Computed values

Compound, Symmetry, Theory, Remark, Energy relative to the composition-weighted average of Au4In3Sb and Au4Sn3Sb in their Pmm2 forms [meV atom⁻¹]
Au4In2SnSb, No. 25, r2SCAN+D3(BJ)-ATM, doubtful: the cell and its end members may not have kept one structure, 4.112
Au4InSn2Sb, Pmm2, r2SCAN+D3(BJ)-ATM, doubtful: the cell and its end members may not have kept one structure, 3.396